AgCoF6Ra (F-43m, #216) / r²SCAN+U / crystal density: 6.47 g/cm3
Br2Cl4Tl4Zn (Pmn2_1, #31) / r²SCAN+rVV10 / crystal density: 6.05 g/cm3 / formation energy with respect to competing phases: 11 meV per atom / atomization energy per atom: 2.94 eV atom⁻¹
Cd3Sb2S4Br4 (C2/m) / r²SCAN+D4 / crystal density: 4.91 g/cm3 / formation energy with respect to competing phases: 22 meV per atom
Hf2TaSi2 (P4/mbm) / PBEsol / crystal density: 11.74 g/cm3 / N(E_F): 0.35 per eV per atom
Al2MnTe4 (I-4, #82) / r²SCAN+rVV10 / crystal density: 4.67 g/cm3 / formation energy with respect to competing phases: -15 meV per atom / atomization energy per atom: 3.54 eV atom⁻¹
(H3O)PbI3 (R3) / PBE / crystal density: 3.93 g/cm3 / formation energy with respect to competing phases: 26 meV per atom / atomization energy per atom: 2.75 eV atom⁻¹
cuprous iodide (Cmme, #67) / r²SCAN+D4 / crystal density: 5.84 g/cm3; vs experiment: CuI (F-43m): density 5.63 g/cm³ (298 K)
AuZnGe (F-43m) / r2SCAN / crystal density: 9.92 g/cm3 / formation energy with respect to competing phases: 97 meV per atom / atomization energy per atom: 2.98 eV atom⁻¹ / N(E_F): 0.27 per eV per atom
ZnZr (Pm-3m, #221) / r2SCAN / crystal density: 7.09 g/cm3 / formation energy with respect to competing phases: -30 meV per atom / atomization energy per atom: 3.90 eV atom⁻¹ / N(E_F): 0.16 per eV per atom
Ca2MgPN (Ima2) / r2SCAN / crystal density: 2.67 g/cm3 / atomization energy per atom: 3.94 eV atom⁻¹
Ge2Y (I4_1/amd, #141) / r2SCAN / crystal density: 5.96 g/cm3 / N(E_F): 0.35 per eV per atom
Al2BaPd2 (I4/mmm, #139) / r2SCAN / crystal density: 5.93 g/cm3 / atomization energy per atom: 4.16 eV atom⁻¹ / N(E_F): 0.56 per eV per atom
alpha-tantalum hemicarbide / r2SCAN / crystal density: 14.99 g/cm3 / formation energy with respect to competing phases: -109 meV per atom / atomization energy per atom: 8.54 eV atom⁻¹ / N(E_F): 0.21 per eV per atom; vs experiment: density 15.1 g/cm³ (298 K); Ta2C (hexagonal): cohesive energy 8.58 eV per atom (atomization energy from thermochemical data at 298 K)
AgGaSeTe (I2_12_12_1, #24) / r²SCAN+rVV10 / crystal density: 5.86 g/cm3 / formation energy with respect to competing phases: 15 meV per atom / atomization energy per atom: 3.25 eV atom⁻¹
silicon diiodide (R-3m, #166) / r²SCAN+D4 / crystal density: 4.47 g/cm3 / formation energy with respect to competing phases: 332 meV per atom
CdGe3N6Sr2 (I-42d, #122), ISPIN = 1 / r²SCAN+rVV10 / crystal density: 5.90 g/cm3 / atomization energy per atom: 4.39 eV atom⁻¹